Calculated properties

| Compound | System | Method | Remark | Result |
|---|---|---|---|---|
| Tl-doped GaAs (F-43m, 6.25% of Ga sites substituted, 1.4×10²¹ cm⁻³) | periodic array of neutral dopants, at the undoped r2SCAN lattice, no spin-orbit coupling | HSE06 on r²SCAN geometries | not checked against measurements | VBM shift upon doping, with host-core alignment 0.059 eV; valence-band-edge spectral weight after doping 96 %; Tl character of the VBM 2.9 %; shift of the conduction band minimum on doping, referenced to the host atomic cores -0.018 eV; spectral weight retained by the conduction band edge 100 %; Tl share of the CB edge 4.0 % |
| Te-site-doped 2H-MoTe2 (P63/mmc) with an atomic ratio Br/(Te + Br) of 1.56% (4.1×10²⁰ cm⁻³) | bulk layered crystal, periodic array of neutral dopants, at the undoped r2SCAN+rVV10 lattice, site symmetry 3m, no spin-orbit coupling | r²SCAN on r²SCAN+rVV10 geometries | not checked against measurements; another form is close in energy, and other methods may prefer it | VBM shift upon doping, with host-core alignment -0.015 eV; valence-band-edge spectral weight after doping 99 %; Br character of the VBM 0.1 %; shift of the conduction band minimum on doping, referenced to the host atomic cores -0.033 eV; spectral weight retained by the conduction band edge 94 %; Br share of the CB edge 1.0 % |
| BAs (F-43m) with C on 6.25% of the As sites (2.3×10²¹ cm⁻³) | periodic array of neutral dopants, at the undoped r2SCAN lattice, no spin-orbit coupling | r²SCAN | not checked against measurements | VBM shift upon doping, with host-core alignment 0.118 eV; valence-band-edge spectral weight after doping 95 %; C character of the VBM 3.7 %; shift of the conduction band minimum on doping, referenced to the host atomic cores 0.123 eV; spectral weight retained by the conduction band edge 98 %; C share of the CB edge 0.6 % |
| S-doped 2H-MoTe2 (P63/mmc, 6.25% of Te sites substituted, 1.6×10²¹ cm⁻³) | bulk layered crystal, periodic array of neutral dopants, at the undoped r2SCAN+rVV10 lattice, no spin-orbit coupling | LAK on r²SCAN+rVV10 geometries | not checked against measurements | VBM shift upon doping, with host-core alignment 0.070 eV; valence-band-edge spectral weight after doping 93 %; S character of the VBM 3.8 % |
| Y-doped InAs (F-43m, 2.8×10²⁰ cm⁻³, 1.56% of In sites substituted) | periodic array of neutral dopants, at the undoped r2SCAN+rVV10 lattice, no spin-orbit coupling | TASK on r²SCAN geometries | not checked against measurements | VBM shift upon doping, with host-core alignment -0.030 eV; valence-band-edge spectral weight after doping 98 %; Y character of the VBM 0.8 %; shift of the conduction band minimum on doping, referenced to the host atomic cores 0.047 eV; spectral weight retained by the conduction band edge 97 %; Y share of the CB edge 0.2 % |
| BP (F-43m) with Sn on 1.56% of the B sites (6.7×10²⁰ cm⁻³) | periodic array of neutral dopants, at the undoped r2SCAN lattice, no spin-orbit coupling | r²SCAN | not checked against measurements | VBM shift upon doping, with host-core alignment 0.010 eV; valence-band-edge spectral weight after doping 97 %; Sn character of the VBM 1.8 %; shift of the conduction band minimum on doping, referenced to the host atomic cores -0.063 eV; spectral weight retained by the conduction band edge 97 %; Sn share of the CB edge 2.8 % |
| W_Ga-doped α-Ga2O3 (R-3c) at 3.12% Ga-site occupancy (1.3×10^21 cm^-3) | periodic array of neutral dopants, at the undoped r2SCAN lattice, site symmetry 3, no spin-orbit coupling | HSE06 on r²SCAN geometries | not checked against measurements | VBM shift upon doping, with host-core alignment -0.037 eV; valence-band-edge spectral weight after doping 96 %; W character of the VBM 0.1 %; Ev(minority spin) − Ev(majority spin) 0.015 eV; shift of the conduction band minimum on doping, referenced to the host atomic cores 0.084 eV; spectral weight retained by the conduction band edge 98 % |
| InGaZnO4 (R3m) with La on 11.1% of the In sites (1.4×10²¹ cm⁻³) | crystal with Ga and Zn in separate layers, periodic array of neutral dopants, at the undoped r2SCAN lattice, no spin-orbit coupling | HSE06 on r²SCAN geometries | not checked against measurements | VBM shift upon doping, with host-core alignment 0.005 eV; valence-band-edge spectral weight after doping 97 %; La character of the VBM 0.2 %; shift of the conduction band minimum on doping, referenced to the host atomic cores 0.164 eV; spectral weight retained by the conduction band edge 94 %; La share of the CB edge 0.4 % |
| selenium-doped SnO2 (space group P42/mnm) with 3.12% of the oxygen substituted (1.7×10²¹ dopant atoms/cm³) | periodic array of neutral dopants, at the undoped r2SCAN lattice, site symmetry m, no spin-orbit coupling | TASK on r²SCAN geometries | not checked against measurements; another form is close in energy, and other methods may prefer it | VBM shift upon doping, with host-core alignment -0.140 eV; valence-band-edge spectral weight after doping 78 %; Se character of the VBM 2.2 %; shift of the conduction band minimum on doping, referenced to the host atomic cores 0.152 eV; spectral weight retained by the conduction band edge 94 %; Se share of the CB edge 2.9 % |
| SiGe (F-43m) with Se on 6.25% of the Ge sites (1.5×10²¹ cm⁻³) | ordered alloy, periodic array of neutral dopants, at the undoped r2SCAN lattice, no spin-orbit coupling | TASK on r²SCAN geometries | not checked against measurements; its carriers are neither clearly free nor bound | VBM shift upon doping, with host-core alignment -0.203 eV; valence-band-edge spectral weight after doping 94 %; Se character of the VBM 3.4 % |
| Zn2SnO4 (P4122) with Si on 6.25% of the Zn sites (1.5×10²¹ cm⁻³) | periodic array of neutral dopants, site beside 4 O, at the undoped r2SCAN lattice, site symmetry 2, no spin-orbit coupling | r²SCAN | not checked against measurements; another form is close in energy, and other methods may prefer it | VBM shift upon doping, with host-core alignment -0.077 eV; valence-band-edge spectral weight after doping 86 %; Si character of the VBM 0.0 %; shift of the conduction band minimum on doping, referenced to the host atomic cores -0.215 eV; spectral weight retained by the conduction band edge 96 %; Si share of the CB edge 1.5 % |
| Zn-doped GaP (F-43m, 6.25% of Ga sites substituted, 1.5×10²¹ cm⁻³) | periodic array of neutral dopants, at the undoped r2SCAN lattice, no spin-orbit coupling | r²SCAN | not checked against measurements | VBM shift upon doping, with host-core alignment 0.146 eV; valence-band-edge spectral weight after doping 97 %; Zn character of the VBM 3.5 %; shift of the conduction band minimum on doping, referenced to the host atomic cores 0.122 eV; spectral weight retained by the conduction band edge 99 %; Zn share of the CB edge 2.1 % |
| Te-doped InAlP2 (P4̅m2), 3.12% Te_P, 6.8×10²⁰ cm⁻³ | ordered alloy, periodic array of neutral dopants, at the undoped r2SCAN lattice, no spin-orbit coupling | LAK on r²SCAN geometries | not checked against measurements | VBM shift upon doping, with host-core alignment -0.037 eV; valence-band-edge spectral weight after doping 99 %; Te character of the VBM 3.1 %; shift of the conduction band minimum on doping, referenced to the host atomic cores -0.066 eV; spectral weight retained by the conduction band edge 94 %; Te share of the CB edge 1.9 % |
| heavily sulfur-doped 3C-SiC (F-43m, doping concentration 3.0×10²¹ cm⁻³, 6.25% Si-site substitution) | periodic array of neutral dopants, at the undoped r2SCAN lattice, site symmetry 3m, no spin-orbit coupling | r²SCAN | not checked against measurements; another form is close in energy, and other methods may prefer it | VBM shift upon doping, with host-core alignment -0.095 eV; valence-band-edge spectral weight after doping 82 %; S character of the VBM 3.4 % |
| N-doped CdTe (F-43m, 2.3×10²⁰ cm⁻³, 1.56% of Te sites substituted) | periodic array of neutral dopants, at the undoped r2SCAN+rVV10 lattice, no spin-orbit coupling | LAK on r²SCAN geometries | not checked against measurements | VBM shift upon doping, with host-core alignment 0.003 eV; valence-band-edge spectral weight after doping 97 %; N character of the VBM 1.4 %; shift of the conduction band minimum on doping, referenced to the host atomic cores -0.133 eV; spectral weight retained by the conduction band edge 88 %; N share of the CB edge 2.0 % |
| W-site-doped 2H-WSe2 (P63/mmc) with an atomic ratio Zr/(W + Zr) of 4.17% (6.7×10²⁰ cm⁻³) | bulk layered crystal, periodic array of neutral dopants, at the undoped r2SCAN+rVV10 lattice, no spin-orbit coupling | r²SCAN on r²SCAN+rVV10 geometries | not checked against measurements | VBM shift upon doping, with host-core alignment 0.127 eV; valence-band-edge spectral weight after doping 87 %; Zr character of the VBM 4.2 %; shift of the conduction band minimum on doping, referenced to the host atomic cores 0.045 eV; spectral weight retained by the conduction band edge 96 %; Zr share of the CB edge 0.5 % |
| InAlP2:Mg (P-4m2, [Mg] = 6.8×10²⁰ cm⁻³, 6.25% of Al sites) | ordered alloy, periodic array of neutral dopants, at the undoped r2SCAN lattice, no spin-orbit coupling | TASK on r²SCAN geometries | not checked against measurements | VBM shift upon doping, with host-core alignment 0.046 eV; valence-band-edge spectral weight after doping 98 %; Mg character of the VBM 0.2 %; shift of the conduction band minimum on doping, referenced to the host atomic cores 0.050 eV; spectral weight retained by the conduction band edge 98 %; Mg share of the CB edge 0.2 % |
| S-doped SnO2 (P42/mnm, 1.04% of O sites substituted, 5.7×10²⁰ cm⁻³) | periodic array of neutral dopants, at the undoped r2SCAN lattice, site symmetry m, no spin-orbit coupling | LAK on r²SCAN geometries | not checked against measurements; another form is close in energy, and other methods may prefer it | VBM shift upon doping, with host-core alignment -0.054 eV; valence-band-edge spectral weight after doping 83 %; S character of the VBM 3.2 %; shift of the conduction band minimum on doping, referenced to the host atomic cores 0.056 eV; spectral weight retained by the conduction band edge 99 %; S share of the CB edge 0.7 % |
| Sn-doped GaSb (F-43m, 6.25% of Ga sites substituted, 1.1×10²¹ cm⁻³) | periodic array of neutral dopants, at the undoped r2SCAN+rVV10 lattice, no spin-orbit coupling | LAK on r²SCAN geometries | not checked against measurements | VBM shift upon doping, with host-core alignment -0.065 eV; valence-band-edge spectral weight after doping 99 %; Sn character of the VBM 1.6 %; shift of the conduction band minimum on doping, referenced to the host atomic cores -0.095 eV; spectral weight retained by the conduction band edge 96 %; Sn share of the CB edge 4.9 % |
| cubic SrTiO3 (Pm-3m) with a 2.08% Cl fraction on the O sublattice (1.0×10²¹ cm⁻³) | periodic array of neutral dopants, at the undoped r2SCAN lattice, no spin-orbit coupling | TASK on r²SCAN geometries | not checked against measurements; forms that distort the whole host were lower | VBM shift upon doping, with host-core alignment -0.052 eV; valence-band-edge spectral weight after doping 96 %; Cl character of the VBM 1.1 %; shift of the conduction band minimum on doping, referenced to the host atomic cores 0.069 eV; spectral weight retained by the conduction band edge 96 %; Cl share of the CB edge 0.2 % |
| Br-doped ZnTe (F-43m, 5.6×10²⁰ cm⁻³, 3.12% of Te sites substituted) | periodic array of neutral dopants, at the undoped r2SCAN+rVV10 lattice, no spin-orbit coupling | TASK on r²SCAN geometries | not checked against measurements | VBM shift upon doping, with host-core alignment -0.077 eV; valence-band-edge spectral weight after doping 97 %; Br character of the VBM 0.6 %; shift of the conduction band minimum on doping, referenced to the host atomic cores -0.247 eV; spectral weight retained by the conduction band edge 67 %; Br share of the CB edge 3.5 % |
| InGaZnO4 (space group R3m) with 1.56% I substitution on the O sublattice (7.7×10²⁰ cm⁻³) | crystal with Ga and Zn in separate layers, periodic array of neutral dopants, site beside 1 Ga and 3 Zn, at the undoped r2SCAN lattice, no spin-orbit coupling | LAK on r²SCAN geometries | not checked against measurements | VBM shift upon doping, with host-core alignment -0.011 eV; valence-band-edge spectral weight after doping 63 %; I character of the VBM 15 %; shift of the conduction band minimum on doping, referenced to the host atomic cores 0.016 eV; spectral weight retained by the conduction band edge 97 %; I share of the CB edge 0.7 % |
| Te-site-doped 2H-MoTe2 (P63/mmc) with an atomic ratio Se/(Te + Se) of 2.08% (5.4×10²⁰ cm⁻³) | bulk layered crystal, periodic array of neutral dopants, at the undoped r2SCAN+rVV10 lattice, no spin-orbit coupling | LAK on r²SCAN+rVV10 geometries | not checked against measurements | VBM shift upon doping, with host-core alignment 0.007 eV; valence-band-edge spectral weight after doping 100 %; Se character of the VBM 0.6 %; shift of the conduction band minimum on doping, referenced to the host atomic cores 0.007 eV; spectral weight retained by the conduction band edge 99 %; Se share of the CB edge 0.4 % |
| Mo-site-doped 2H-MoTe2 (P63/mmc) with an atomic ratio W/(Mo + W) of 4.17% (5.4×10²⁰ cm⁻³) | bulk layered crystal, periodic array of neutral dopants, at the undoped r2SCAN+rVV10 lattice, no spin-orbit coupling | HSE06 on r²SCAN+rVV10 geometries | not checked against measurements | VBM shift upon doping, with host-core alignment -0.001 eV; valence-band-edge spectral weight after doping 100 %; W character of the VBM 2.2 %; shift of the conduction band minimum on doping, referenced to the host atomic cores 0.004 eV; spectral weight retained by the conduction band edge 100 %; W share of the CB edge 1.8 % |